DFT results

ZnCdInPN₄ (Pc); r2SCAN+D4 (remark: doubtful: it includes the strain energy of another functional's geometry); mixing enthalpy with respect to Pmn21 Zn₂InPN₄ and Pmn21 Cd₂InPN₄ 8.770 meV/atom